Computed values

Hf2Zr2Ni7Ge6 in Fmmm was studied in DFT (PBE), where its atomic volume equals 15 A^3/atom. Within DFT (PBEsol), a thin film exposing the (11-20) face of ordered In0.5Ga0.5N (about 8 Å thick (on the ordered crystal's own axes), with Al for the outermost In) is found to have an IP of 5.6 eV. cubic RuReTi2 in Fm-3m was studied in DFT (PBE), where its unit-cell edge length a equals 6.196 Å, its density equals 10.69 g/cc, its mean nearest-neighbour distance equals 2.683 Å and its minimum atomic pair distance r_min equals 2.683 Å. Within DFT (PBE), the (100) surface of Mo2SiGe in P21 (4.9 Å film) is found to have a density of states within about 0.2 eV of the Fermi energy of 0.695 states/eV per atom. Within MACE-MPA-0+D3(BJ) (machine-learned potential), monoclinic ordered Sn0.75Ge0.25Se2 in P2/m is found to have a heat of formation of -0.4 eV per atom. The (11-20) surface plane of trigonal ordered Sn0.25Si0.75 in P3m1 (8.0 Å film, hydrogen-capped) was studied in DFT-LDA, where its CBM depth below vacuum equals 3.5 eV. Within DFT (r2SCAN), ScGaYAlN4 in Pm is found to have a unit-cell edge length a of 5.135 Å, a lattice parameter b of 3.402 Å and a unit-cell edge length c of 6.084 Å. Within PET-OMat-S (machine-learned potential), VMo3Co4Si4 in P-43m is found to have a Voigt–Reuss–Hill shear modulus of 81.57 GPa, a Hill Young's modulus E_H of 214.3 GPa, a frequency of the highest optical mode at Γ in the computed cell of 365.8 cm⁻¹ and a formation energy referenced to the F-43m phases of VCoSi and MoCoSi of -15.47 meV/atom. The (100) surface plane of monoclinic Ni2Fe5 in C2/m (12.2 Å film) was studied in DFT (r2SCAN), where its workfunction equals 4.6 eV. Within BLYP, a V_Pt× center in isoferroplatinum (FePt3) (32-atom cell, Fe-rich) (remark: doubtful: it includes the strain energy of another functional's geometry) is found to have a formation energy of -0.4 eV. Within DFT-LDA, Sn substituting for Sb in PbSb2O3S3 in Cm (1 in 6) is found to have a total spin moment m_s of the cell of 0.999 μB and a max. atomic spin moment m_s of 0.235 μB. LiNbO3-type SnMnO3 was studied in DFT (PBEsol) (remark: not the ground state), where its calculated band-gap energy equals 0.0 eV. Within DFT (PBE), a neutral Cd vacancy in CdZnSeTe in P3m1 (36-atom cell, from the pure elements) (remark: doubtful) is found to have a formation energy of 2.8 eV. Within DFT (PBEsol), a V_C× center (next to 3 Ge and 1 Si) in monoclinic Si2CGe in Pm (32-atom cell, from the pure elements) is found to have a formation energy of -0.1 eV. Within LAK, As substituting for Si (8-fold site) in BaIn4Si3 in P4/mmm (16.7% As) is found to have a density of states within about 0.4 eV of the Fermi energy of 0.397 states/eV per atom. Within PET-MAD-S 1.6 (machine-learned potential), the (110) surface plane of tetragonal ThGe2 in I41/amd (7.1 Å film) is found to have an E_surf of 0.8 J/m².